First-principles data

lead yttrium iridium oxide PbY2IrO8 [Cmmm, orthorhombic]
functional: DFT-r2SCAN
ΔEf: -2.06 eV atom⁻¹

AcB3H12 [Fm-3c, cubic]
functional: DFT-r2SCAN
ΔEf: -0.36 eV atom⁻¹

La4BiSe3 [I4/mmm]
functional: r2SCAN+rVV10
ΔEf: -1.99 eV atom⁻¹

yttrium rhodium antimonide Y4RhSb [C2/c, monoclinic]
functional: DFT-r2SCAN
ΔEf: -0.74 eV atom⁻¹